Relaxed structures from a DFT study of an O vacancy near the interface of amorphous Al2O3 on monolayer WSe2

They can include metastable forms and reference structures, such as a clean host or a free molecule. Learned potentials proposed many of the starting structures, and made any amorphous part.

A periodic cell (Al64H8O99Se32W16), relaxed in r2SCAN+rVV10:
219
Lattice="13.1978 0 0 0 11.4296 0 0 0 19.3007" pbc="T T T"
Se 0.535 0.794 1.633
Se 3.821 0.806 1.592
Se 7.135 0.817 1.603
Se 2.163 3.655 1.603
Se 5.48 3.652 1.604
Se 8.776 3.677 1.639
Se 0.506 6.517 1.607
Se 3.82 6.499 1.567
Se 7.133 6.508 1.585
Se 10.42 6.545 1.646
Se 2.165 9.375 1.584
Se 5.472 9.382 1.567
Se 8.781 9.389 1.593
Se 12.069 9.389 1.607
Se 10.431 0.824 1.658
Se 12.053 3.699 1.675
W 3.825 8.406 3.227
W 7.116 8.421 3.237
W 0.529 2.715 3.296
W 3.82 2.708 3.269
W 7.127 2.713 3.289
W 10.415 2.742 3.321
W 2.175 5.565 3.257
W 5.472 5.569 3.254
W 8.766 5.581 3.295
W 12.071 5.593 3.313
W 0.523 8.422 3.264
W 10.422 8.446 3.286
W 2.19 11.276 3.27
W 5.474 11.284 3.254
W 8.753 11.274 3.284
W 12.099 11.272 3.296
Se 0.556 0.806 4.941
Se 3.834 0.803 4.936
Se 7.103 0.802 4.945
Se 10.424 0.796 4.94
Se 2.185 3.673 4.948
Se 5.464 3.671 4.938
Se 0.543 6.522 4.945
Se 3.824 6.515 4.913
Se 7.101 6.538 4.93
Se 2.199 9.352 4.909
Se 5.456 9.365 4.897
Se 8.739 9.356 4.921
Se 8.752 3.684 4.978
Se 12.086 3.684 4.981
Se 10.415 6.55 4.963
Se 12.086 9.369 4.953
H 1.434 8.339 7.202
H 1.641 11.382 7.263
Al 10.523 0.446 7.516
H 9.559 6.385 7.531
O 9.711 10.285 7.718
O 12.251 0.632 7.75
H 7.462 8.506 7.757
O 6.984 9.354 7.792
O 1.384 2.163 7.903
O 1.447 10.636 7.852
O 9.477 5.529 7.96
O 1.349 7.763 7.976
O 9.083 1.175 8.081
O 6.88 6.152 8.135
O 4.244 7.527 8.083
O 6.61 0.441 8.303
O 7.099 3.416 8.29
O 11.73 3.37 8.301
O 12.057 6.113 8.303
O 12.155 9.075 8.326
O 4.293 1.956 8.382
Al 8.037 10.896 8.355
Al 12.945 2.213 8.469
O 4.409 4.743 8.509
Al 5.329 8.957 8.482
O 4.221 10.32 8.587
Al 5.402 3.307 8.689
Al 12.875 7.502 8.71
Al 12.97 10.653 8.706
Al 10.966 4.842 8.815
Al 7.964 4.99 8.803
Al 5.373 6.325 8.884
Al 5.049 0.431 8.98
Al 2.746 7.385 9.002
Al 2.618 2.033 9.063
Al 8.318 2.367 9.054
Al 10.628 9.654 9.135
Al 2.462 10.315 9.377
O 9.355 3.736 9.497
O 2.281 5.896 9.785
O 5.928 8.027 9.822
O 9.868 8.298 9.892
O 2.743 0.513 10.022
Al 3.574 4.668 10.142
O 0.781 10.096 10.073
O 8.421 10.501 10.082
O 13.183 1.773 10.226
O 2.93 8.691 10.207
O 2.48 3.231 10.394
O 5.352 3.358 10.506
O 0.094 7.456 10.475
O 7.801 1.745 10.593
O 7.624 5.03 10.647
O 10.68 5.532 10.639
O 4.907 5.905 10.632
O 5.138 0.627 10.724
Al 12.009 0.708 11.142
Al 1.01 6.01 11.089
Al 8.587 8.975 11.109
Al 9.269 4.447 11.209
O 0.08 4.479 11.254
Al 10.746 7.285 11.274
Al 8.609 0.298 11.425
Al 0.001 9.234 11.413
Al 6.205 1.827 11.494
Al 0.923 2.825 11.5
Al 5.788 7.695 11.505
O 10.293 0.918 11.642
Al 6.034 4.746 11.562
Al 3.562 0.614 11.668
O 11.501 8.858 11.801
O 9.107 7.452 11.944
Al 3.023 8.671 11.995
O 6.944 8.951 12.01
O 10.471 3.476 12.134
Al 11.747 4.735 12.172
O 12.686 10.845 12.283
O 2.074 6.202 12.427
O 3.642 10.36 12.401
O 7.113 0.46 12.527
O 9.108 10.097 12.489
O 1.912 1.004 12.553
O 12.599 1.861 12.648
O 6.64 3.289 12.625
O 6.475 6.368 12.616
O 4.418 7.803 12.634
O 1.347 8.858 12.561
O 11.688 6.477 12.666
O 4.333 1.898 12.797
O 4.559 4.77 13.016
O 1.827 3.469 13.05
O 8.786 5.109 13.114
Al 8.142 6.744 13.143
Al 10.861 10.012 13.105
Al 10.64 1.932 13.217
Al 0.366 0.52 13.487
Al 7.435 9.658 13.597
Al 2.674 5.123 13.685
O 8.778 2.212 13.773
O 12.25 4.293 13.824
Al 5.045 6.471 13.793
Al 2.78 1.968 13.89
Al 5.234 3.209 13.897
Al 7.979 3.769 13.859
O 10.84 0.099 14.061
Al 7.551 1.011 14.123
Al 3.994 10.387 14.131
Al 11.843 7.093 14.292
O 7.949 8.033 14.343
Al 1.225 8.991 14.298
Al 0.521 3.568 14.362
O 11.005 8.707 14.413
O 5.627 9.971 14.618
O 0.545 10.569 14.728
O 6.601 4.318 14.845
O 3.605 6.208 14.816
O 7.978 10.886 14.785
O 3.379 0.468 14.869
O 6.184 1.815 14.917
O 0.992 1.885 14.859
O 3.705 3.214 14.945
O 2.926 9.115 14.852
O 11.034 2.338 14.98
O 1.448 4.933 15.016
O 0.254 7.667 14.953
Al 11.258 4.08 15.329
O 5.894 6.963 15.44
O 11.154 5.968 15.485
Al 10.692 0.677 15.744
O 9.477 4.196 15.952
Al 7.618 7.65 16.087
O 12.853 3.636 16.245
Al 10.614 8.963 16.154
Al 4.443 6.448 16.329
O 9.012 1.226 16.417
Al 5.818 10.163 16.395
Al 6.675 4.717 16.547
Al 8.288 10.935 16.539
Al 3.27 0.539 16.64
O 12.3 0.552 16.558
O 9.46 7.723 16.553
O 9.979 10.5 16.558
Al 0.251 10.6 16.553
Al 6.136 1.784 16.692
Al 0.342 1.883 16.656
Al 3.675 3.502 16.702
Al 0.943 4.846 16.695
Al 9.713 5.949 16.684
Al 3.083 8.98 16.667
Al 0.239 7.832 16.776
O 7.233 9.232 16.816
O 7.819 5.993 16.88
O 12.207 9.096 16.913
Al 9.021 2.843 17.033
O 4.9 4.814 16.98
O 1.399 9.194 17.02
O 4.123 10.405 16.972
O 6.646 0.17 17.079
O 1.567 0.528 17.086
O 4.386 1.894 17.157
O 7.203 3.124 17.256
O 2.082 3.66 17.34
O 3.797 7.616 17.358
O 0.437 6.292 17.473
O 10.563 5.492 18.162
H 11.471 5.816 18.216
O 10.282 2.875 18.252
O 12.877 2.216 18.407
H 11.878 2.406 18.372
H 10.476 3.836 18.412
H 0.092 2.933 18.906

A periodic cell (Al64H8O99Se32W16, charge +2), relaxed in r2SCAN+rVV10:
219
Lattice="13.1978 0 0 0 11.4296 0 0 0 19.3007" pbc="T T T"
Se 0.263 0.393 1.61
Se 3.551 0.391 1.587
Se 6.859 0.399 1.586
Se 10.169 0.418 1.629
Se 1.895 3.241 1.619
Se 5.206 3.235 1.595
Se 8.508 3.247 1.623
Se 0.229 6.081 1.601
Se 3.544 6.083 1.561
Se 6.858 6.087 1.574
Se 10.14 6.096 1.631
Se 1.895 8.958 1.572
Se 5.199 8.967 1.551
Se 8.506 8.974 1.561
Se 11.796 8.957 1.576
Se 11.785 3.273 1.691
W 5.196 5.152 3.244
W 0.246 7.993 3.241
W 3.56 7.99 3.218
W 6.845 8.009 3.218
W 5.205 10.861 3.243
W 0.259 2.293 3.305
W 3.554 2.29 3.269
W 6.857 2.293 3.275
W 10.146 2.322 3.315
W 1.903 5.153 3.261
W 8.49 5.152 3.284
W 11.793 5.17 3.316
W 10.14 8.011 3.251
W 11.832 10.848 3.26
W 1.912 10.86 3.257
W 8.495 10.866 3.254
Se 0.272 0.371 4.936
Se 3.566 0.381 4.925
Se 6.844 0.379 4.924
Se 10.191 0.38 4.921
Se 1.92 3.26 4.947
Se 5.2 3.256 4.93
Se 0.267 6.11 4.943
Se 3.558 6.105 4.912
Se 6.828 6.124 4.911
Se 1.918 8.927 4.882
Se 5.196 8.948 4.89
Se 11.799 8.936 4.906
Se 8.476 8.961 4.869
Se 8.478 3.26 4.968
Se 11.808 3.26 4.987
Se 10.126 6.121 4.954
H 1.498 7.908 7.037
H 2.059 10.949 7.053
Al 10.51 0.167 7.47
O 8.865 7.658 7.528
H 8.104 8.352 7.485
O 7 9.407 7.673
O 9.763 10.029 7.674
H 8.32 6.86 7.801
O 1.677 10.46 7.793
O 1.379 7.537 7.933
O 9.131 0.993 8.012
O 1.338 1.972 7.966
O 4.335 7.523 8.061
O 12.217 9.116 8.112
O 12.105 0.566 8.162
O 7.02 6.001 8.187
O 11.462 6.724 8.199
Al 10.416 8.397 8.212
O 7.033 3.265 8.253
Al 8.076 10.652 8.322
O 6.713 0.49 8.395
O 4.306 1.902 8.36
Al 5.476 8.957 8.387
Al 13.172 10.562 8.403
O 12.225 3.831 8.515
O 9.53 4.481 8.455
O 4.455 4.798 8.462
Al 12.982 2.315 8.622
Al 5.334 3.312 8.632
Al 12.919 7.579 8.656
O 4.322 10.282 8.671
Al 7.838 1.812 8.78
Al 11.077 5.067 8.846
Al 7.925 4.721 8.857
Al 5.493 6.358 8.877
Al 5.088 0.408 9.029
Al 2.84 7.327 8.964
Al 2.637 1.96 9.057
Al 2.559 10.256 9.437
O 6.056 8.016 9.754
O 2.405 5.885 9.857
O 10.146 8.413 9.936
O 0.71 10.137 9.946
O 2.795 0.473 10.053
Al 3.739 4.662 10.15
O 8.445 10.552 10.079
O 2.863 8.611 10.219
O 2.601 3.232 10.338
O 0.06 1.977 10.374
O 13.183 7.335 10.382
O 7.891 1.834 10.518
O 5.367 3.442 10.458
O 5.055 5.929 10.612
O 5.22 0.707 10.738
O 7.832 4.843 10.663
O 10.799 5.594 10.67
Al 1.114 6.119 11.097
Al 8.805 9.075 11.072
Al 11.023 7.458 11.273
Al 8.712 0.394 11.362
Al 12.17 1.123 11.44
O 0.272 4.584 11.351
Al 6.288 1.913 11.524
Al 1.209 2.965 11.525
Al 9.379 4.745 11.518
Al 5.917 7.783 11.457
Al 0.078 9.595 11.5
O 10.426 1.034 11.601
Al 6.153 4.773 11.589
Al 3.648 0.653 11.69
O 9.329 7.545 11.946
O 11.654 9.087 11.928
Al 2.967 8.371 12.047
O 7.115 8.98 11.982
O 10.581 3.611 12.185
Al 11.917 4.839 12.208
O 12.945 11.172 12.222
O 2.237 6.551 12.407
O 3.634 10.407 12.373
O 7.243 0.564 12.51
O 1.992 1.277 12.524
O 9.195 10.222 12.473
O 6.704 3.353 12.612
O 6.636 6.44 12.557
O 4.575 7.881 12.614
O 1.351 8.986 12.563
O 11.86 6.604 12.674
O 4.453 1.973 12.79
O 12.637 2.062 12.891
O 4.669 4.898 13.014
O 2.007 3.698 13.055
Al 8.248 6.969 13.129
O 8.907 5.311 13.213
Al 10.822 10.095 13.226
Al 10.672 2.064 13.332
Al 0.529 0.726 13.581
Al 7.473 9.815 13.562
Al 2.816 5.314 13.683
O 8.874 2.379 13.783
Al 5.219 6.571 13.781
Al 2.963 2.115 13.898
Al 5.41 3.328 13.912
O 12.375 4.455 13.875
O 10.893 0.233 14.089
Al 7.648 1.164 14.105
Al 4.052 10.445 14.068
Al 8.329 4.003 14.237
Al 11.916 7.215 14.316
Al 1.275 9.135 14.311
Al 0.668 3.733 14.371
O 8.039 8.203 14.351
O 11.039 8.808 14.486
O 5.71 10.076 14.556
O 0.625 10.725 14.737
O 3.463 0.553 14.83
O 3.746 6.374 14.783
O 2.986 9.194 14.831
O 8.059 11.023 14.764
O 6.291 1.939 14.93
O 1.178 2.062 14.877
O 6.724 4.452 14.87
O 3.865 3.335 14.951
O 1.582 5.117 15.019
O 0.307 7.811 14.981
O 11.089 2.487 15.066
Al 11.395 4.211 15.371
O 6.017 7.072 15.446
O 11.169 6.069 15.465
Al 10.79 0.811 15.81
O 9.418 4.285 15.812
Al 7.701 7.789 16.092
Al 10.701 9.1 16.234
O 12.979 3.783 16.251
Al 4.541 6.578 16.319
Al 5.905 10.29 16.342
O 9.07 1.348 16.408
Al 8.361 11.058 16.526
Al 3.378 0.636 16.608
O 12.429 0.727 16.559
Al 6.737 4.852 16.586
O 9.535 7.867 16.603
Al 3.17 9.087 16.65
O 10.066 10.647 16.589
Al 0.36 10.758 16.585
Al 6.217 1.896 16.701
Al 0.521 2.052 16.691
Al 3.776 3.606 16.706
Al 1.062 4.995 16.704
Al 9.769 6.106 16.68
Al 0.331 7.983 16.809
O 7.314 9.367 16.796
O 7.913 6.117 16.895
O 4.22 10.502 16.927
Al 9.065 2.951 17.038
O 4.969 4.945 16.987
O 1.494 9.337 17.015
O 12.302 9.252 16.955
O 6.721 0.283 17.065
O 1.687 0.648 17.083
O 4.47 1.995 17.152
O 7.265 3.25 17.277
O 2.158 3.735 17.303
O 3.86 7.718 17.35
O 0.514 6.427 17.476
O 10.701 5.562 18.06
H 11.611 5.89 18.097
O 10.371 3.013 18.176
O 13.059 2.34 18.431
H 12.077 2.53 18.412
H 10.582 3.964 18.364
H 0.304 2.987 19

A periodic cell (Al64H8O99Se32W16, charge +2), relaxed in r2SCAN+rVV10:
219
Lattice="13.1978 0 0 0 11.4296 0 0 0 19.3007" pbc="T T T"
Se 0.344 0.471 1.612
Se 3.638 0.464 1.593
Se 6.949 0.467 1.605
Se 1.98 3.313 1.615
Se 5.293 3.304 1.601
Se 8.588 3.316 1.623
Se 0.322 6.162 1.595
Se 3.631 6.159 1.562
Se 6.938 6.164 1.57
Se 10.229 6.185 1.627
Se 1.984 9.035 1.579
Se 5.285 9.041 1.563
Se 11.89 9.047 1.579
Se 8.584 9.055 1.575
Se 10.243 0.486 1.654
Se 11.865 3.345 1.689
W 5.282 5.224 3.246
W 0.333 8.07 3.246
W 3.646 8.062 3.226
W 6.93 8.076 3.229
W 10.232 8.108 3.247
W 0.342 2.369 3.304
W 3.638 2.363 3.272
W 6.942 2.365 3.286
W 10.227 2.402 3.321
W 1.991 5.227 3.26
W 8.569 5.226 3.272
W 11.89 5.246 3.305
W 1.995 10.941 3.262
W 5.29 10.937 3.257
W 8.571 10.928 3.287
W 11.922 10.928 3.277
Se 0.363 0.456 4.947
Se 3.647 0.457 4.934
Se 6.921 0.456 4.945
Se 10.268 0.459 4.936
Se 2.003 3.334 4.947
Se 5.282 3.33 4.935
Se 0.356 6.182 4.939
Se 3.643 6.175 4.916
Se 6.914 6.187 4.913
Se 10.22 6.218 4.905
Se 2.006 9.009 4.887
Se 5.278 9.019 4.9
Se 8.561 9.002 4.907
Se 11.893 9.015 4.921
Se 8.562 3.344 4.97
Se 11.896 3.341 4.981
H 1.545 8.045 6.996
H 9.341 6.136 7.094
H 2.057 10.961 7.149
Al 10.52 0.23 7.459
H 7.43 8.487 7.732
O 9.745 10.068 7.669
O 9.401 5.436 7.751
O 6.999 9.359 7.802
O 1.385 7.618 7.86
O 1.659 10.523 7.911
O 1.29 2.057 8.037
O 9.175 1.047 8.121
O 6.918 6.203 8.095
O 11.449 6.937 8.134
O 4.279 7.56 8.082
O 12.089 0.68 8.166
O 7.151 3.388 8.217
O 6.679 0.455 8.316
O 4.327 1.94 8.349
Al 10.602 8.637 8.335
O 12.282 9.288 8.3
O 12.061 3.916 8.364
O 4.491 4.754 8.432
Al 8.07 10.842 8.414
Al 5.358 8.976 8.512
Al 12.915 2.449 8.611
Al 5.451 3.299 8.615
Al 12.969 7.652 8.632
Al 0.005 10.764 8.585
Al 7.946 4.971 8.719
Al 10.897 5.145 8.732
O 4.278 10.33 8.734
Al 5.424 6.362 8.877
Al 5.127 0.45 9.015
Al 2.665 2.001 9.036
Al 8.383 2.345 8.981
Al 2.777 7.359 8.964
O 9.439 3.76 9.397
Al 2.548 10.306 9.561
O 2.377 5.855 9.763
O 5.959 8.047 9.842
O 9.839 8.332 9.829
O 2.774 0.557 10.074
Al 3.713 4.65 10.078
O 0.727 10.308 10.12
O 8.425 10.593 10.133
O 2.822 8.61 10.243
O 2.587 3.248 10.339
O 0.093 7.31 10.294
O 13.06 2.152 10.402
O 5.414 3.417 10.449
O 10.714 5.72 10.507
O 7.881 1.837 10.564
O 7.689 5.066 10.555
O 4.942 5.914 10.592
O 5.201 0.733 10.738
Al 1.113 6.075 11.027
Al 9.353 4.554 11.085
Al 8.718 9.104 11.116
Al 10.851 7.436 11.222
Al 11.627 2.061 11.403
O 0.237 4.589 11.365
Al 8.626 0.381 11.455
Al 6.29 1.933 11.464
Al 1.217 2.948 11.515
Al 6.107 4.836 11.518
Al 5.881 7.862 11.546
Al 13.191 9.626 11.566
Al 3.635 0.695 11.694
O 11.543 9.03 11.665
O 10.274 1.038 11.795
O 10.737 3.57 11.778
O 9.245 7.585 11.967
O 7.052 9.07 12.018
Al 2.879 8.25 12.056
Al 11.874 4.909 12.192
O 2.216 6.493 12.36
O 3.603 10.477 12.378
O 7.162 0.614 12.54
O 1.825 1.279 12.501
O 9.186 10.223 12.524
O 6.7 3.39 12.597
O 6.587 6.45 12.565
O 11.782 6.626 12.633
O 1.314 8.96 12.572
O 12.635 10.903 12.624
O 4.508 7.875 12.655
O 4.331 2.026 12.792
O 12.404 1.966 12.995
O 4.623 4.881 12.997
O 8.931 5.125 12.956
O 1.92 3.676 13.066
Al 8.267 6.805 13.103
Al 10.958 10.172 13.133
Al 0.366 0.671 13.572
Al 7.53 9.721 13.629
Al 10.607 1.748 13.656
Al 2.758 5.275 13.69
O 8.846 2.316 13.837
Al 8.046 3.881 13.823
O 12.2 4.369 13.842
Al 5.176 6.541 13.805
Al 2.825 2.095 13.921
Al 5.279 3.318 13.878
Al 4.013 10.444 14.068
Al 7.573 1.102 14.154
O 10.75 0.114 14.338
Al 11.897 7.235 14.293
O 8.026 8.074 14.33
Al 1.236 9.179 14.316
Al 0.543 3.734 14.377
O 11.055 8.83 14.409
O 5.661 10.053 14.581
O 3.414 0.562 14.833
O 6.694 4.487 14.794
O 3.697 6.318 14.801
O 2.946 9.194 14.846
O 0.661 10.762 14.839
O 8.014 10.98 14.818
O 6.233 1.964 14.915
O 1.072 2.058 14.877
O 3.762 3.348 14.943
O 1.451 5.151 14.955
O 0.296 7.825 14.966
O 11.015 2.41 15.273
Al 11.293 4.199 15.405
O 5.97 7.063 15.443
O 11.197 6.096 15.46
O 9.491 4.344 15.918
Al 10.724 0.717 16.053
Al 7.676 7.75 16.092
O 12.938 3.79 16.227
Al 10.668 9.092 16.169
Al 4.513 6.56 16.331
Al 5.839 10.256 16.355
O 9.013 1.291 16.542
Al 6.753 4.839 16.523
O 9.512 7.848 16.547
Al 3.341 0.644 16.613
Al 0.351 10.74 16.643
Al 8.291 11.005 16.599
O 12.39 0.675 16.704
Al 6.187 1.898 16.7
Al 0.442 2.03 16.687
Al 3.75 3.624 16.704
Al 1.014 5.024 16.668
Al 9.768 6.086 16.68
Al 3.125 9.078 16.661
O 9.985 10.566 16.748
Al 0.287 7.982 16.792
O 7.257 9.33 16.803
O 7.882 6.115 16.909
O 12.262 9.246 16.921
O 4.161 10.502 16.948
Al 9.08 2.96 17.01
O 4.98 4.926 16.961
O 6.643 0.264 17.063
O 1.66 0.686 17.116
O 4.437 2.01 17.145
O 1.462 9.319 17.082
O 7.258 3.246 17.225
O 2.152 3.841 17.304
O 3.84 7.713 17.353
O 0.471 6.435 17.477
O 10.709 5.612 18.093
H 11.619 5.943 18.107
O 10.34 3.021 18.229
O 13.042 2.423 18.434
H 12.053 2.601 18.418
H 10.554 3.977 18.382
H 0.287 3.148 18.897

A periodic cell (Al64H8O99Se32W16, charge +2), relaxed in r2SCAN+rVV10:
219
Lattice="13.1978 0 0 0 11.4296 0 0 0 19.3007" pbc="T T T"
Se 0.33 0.343 1.622
Se 3.628 0.333 1.607
Se 6.938 0.335 1.622
Se 1.969 3.183 1.628
Se 5.282 3.174 1.617
Se 8.573 3.185 1.641
Se 0.308 6.027 1.608
Se 3.621 6.028 1.577
Se 6.927 6.032 1.59
Se 10.215 6.046 1.648
Se 1.972 8.903 1.589
Se 5.277 8.909 1.58
Se 8.571 8.921 1.593
Se 11.874 8.913 1.591
Se 10.226 0.356 1.667
Se 11.852 3.213 1.704
W 3.634 7.932 3.24
W 6.919 7.943 3.25
W 0.331 2.24 3.317
W 3.625 2.234 3.286
W 6.929 2.233 3.305
W 10.214 2.273 3.335
W 1.979 5.097 3.273
W 5.27 5.093 3.263
W 8.555 5.092 3.294
W 11.879 5.112 3.323
W 0.32 7.938 3.255
W 10.219 7.972 3.261
W 1.982 10.81 3.272
W 5.279 10.804 3.272
W 8.559 10.797 3.304
W 11.906 10.797 3.287
Se 3.633 0.328 4.945
Se 10.256 0.336 4.947
Se 3.629 6.046 4.931
Se 6.901 6.054 4.934
Se 10.21 6.083 4.925
Se 1.99 8.878 4.895
Se 5.264 8.888 4.916
Se 8.555 8.87 4.926
Se 11.879 8.883 4.928
Se 0.348 0.324 4.954
Se 6.909 0.323 4.962
Se 1.992 3.205 4.96
Se 5.268 3.199 4.952
Se 8.55 3.21 4.991
Se 11.885 3.208 4.999
Se 0.345 6.053 4.956
H 1.535 7.994 7.014
H 9.377 6.102 7.138
H 2.13 10.98 7.076
Al 10.504 0.223 7.482
H 7.427 8.509 7.693
O 9.727 10.062 7.69
O 9.41 5.423 7.817
O 6.992 9.377 7.778
O 1.71 10.526 7.818
O 1.381 7.603 7.897
O 1.299 2.065 7.993
O 12.095 0.655 8.146
O 9.171 1.067 8.138
O 6.929 6.221 8.133
O 4.275 7.574 8.089
O 11.443 6.918 8.21
O 12.285 9.271 8.21
O 6.661 0.469 8.3
O 7.167 3.413 8.284
Al 10.606 8.631 8.339
O 4.318 1.978 8.376
O 12.067 3.9 8.388
Al 0.041 10.737 8.444
Al 8.05 10.865 8.411
O 4.487 4.782 8.462
Al 5.359 8.996 8.498
Al 12.926 2.434 8.61
Al 5.454 3.326 8.658
Al 12.964 7.657 8.66
O 4.283 10.354 8.704
Al 7.951 4.997 8.788
Al 10.882 5.082 8.826
Al 5.422 6.382 8.89
Al 5.119 0.479 9.015
Al 2.639 2.027 9.05
Al 8.422 2.377 9.037
Al 2.786 7.373 8.994
O 9.468 3.781 9.491
Al 2.561 10.324 9.493
O 2.354 5.895 9.818
O 5.963 8.084 9.837
O 9.934 8.401 9.893
O 0.731 10.256 9.988
O 2.762 0.556 10.061
Al 3.697 4.671 10.11
O 8.403 10.615 10.125
O 2.839 8.653 10.241
O 13.175 2.048 10.354
O 2.557 3.275 10.351
O 0.075 7.436 10.365
O 5.391 3.461 10.486
O 7.858 1.865 10.596
O 7.697 5.099 10.613
O 10.732 5.692 10.607
O 4.936 5.961 10.61
O 5.189 0.751 10.738
Al 1.085 6.138 11.083
Al 8.695 9.141 11.117
Al 9.339 4.551 11.209
O 0.201 4.632 11.337
Al 10.873 7.48 11.277
Al 8.652 0.427 11.433
Al 12.123 1.165 11.438
Al 6.247 1.956 11.52
Al 1.14 3.007 11.532
Al 6.1 4.879 11.549
Al 5.862 7.884 11.537
Al 0.038 9.603 11.476
O 10.385 1.053 11.595
Al 3.623 0.711 11.689
O 11.573 9.127 11.801
O 9.253 7.654 11.995
O 7.033 9.097 12.016
O 10.575 3.612 12.135
Al 2.905 8.361 12.062
Al 11.833 4.894 12.203
O 12.851 11.178 12.242
O 2.202 6.575 12.397
O 3.615 10.471 12.374
O 7.166 0.623 12.549
O 1.959 1.302 12.526
O 9.149 10.283 12.502
O 6.705 3.453 12.621
O 6.57 6.51 12.581
O 11.798 6.665 12.642
O 1.309 9.028 12.567
O 4.509 7.927 12.67
O 4.425 2.052 12.79
O 12.642 2.107 12.87
O 1.95 3.734 13.05
O 4.622 4.937 13.019
O 8.868 5.256 13.062
Al 8.235 6.909 13.128
Al 10.822 10.171 13.168
Al 10.637 2.124 13.33
Al 0.493 0.755 13.575
Al 7.439 9.806 13.625
Al 2.773 5.341 13.692
O 8.831 2.385 13.765
Al 5.178 6.603 13.822
Al 2.904 2.154 13.903
Al 5.319 3.38 13.906
Al 8.043 3.954 13.867
O 12.306 4.507 13.863
O 10.865 0.291 14.074
Al 7.613 1.169 14.143
Al 4.033 10.483 14.065
Al 11.903 7.268 14.294
O 8.003 8.177 14.347
Al 1.254 9.188 14.315
Al 0.595 3.772 14.364
O 11.048 8.881 14.432
O 5.683 10.103 14.583
O 0.602 10.772 14.737
O 3.445 0.598 14.827
O 6.667 4.524 14.837
O 3.704 6.385 14.816
O 2.961 9.241 14.837
O 8.031 11.037 14.793
O 6.264 2.007 14.924
O 1.138 2.102 14.872
O 3.801 3.379 14.956
O 1.517 5.16 14.998
O 0.297 7.855 14.966
O 11.06 2.532 15.053
Al 11.324 4.275 15.372
O 11.195 6.16 15.476
O 5.973 7.119 15.472
Al 10.759 0.855 15.794
O 9.514 4.388 15.935
Al 7.686 7.816 16.105
O 12.943 3.821 16.239
Al 10.679 9.14 16.188
O 9.051 1.396 16.41
Al 4.511 6.609 16.351
Al 5.88 10.326 16.366
Al 8.344 11.099 16.549
Al 3.353 0.682 16.606
O 12.395 0.762 16.554
Al 6.745 4.897 16.556
O 9.52 7.907 16.579
O 10.047 10.685 16.577
Al 0.328 10.795 16.581
Al 6.204 1.953 16.701
Al 0.472 2.086 16.671
Al 3.752 3.656 16.715
Al 1.023 5.042 16.689
Al 9.775 6.134 16.695
Al 3.142 9.129 16.656
Al 0.299 8.02 16.792
O 7.293 9.403 16.811
O 7.89 6.168 16.914
O 12.274 9.293 16.93
O 4.191 10.547 16.941
Al 9.083 3.02 17.02
O 4.966 4.974 16.99
O 1.464 9.378 17.016
O 6.697 0.332 17.067
O 1.658 0.697 17.077
O 4.449 2.042 17.15
O 7.265 3.3 17.253
O 2.14 3.818 17.314
O 3.826 7.761 17.369
O 0.498 6.475 17.478
O 10.717 5.661 18.107
H 11.629 5.986 18.118
O 10.352 3.049 18.227
O 13.03 2.383 18.421
H 12.042 2.575 18.396
H 10.573 4.002 18.384
H 0.271 3.073 18.937
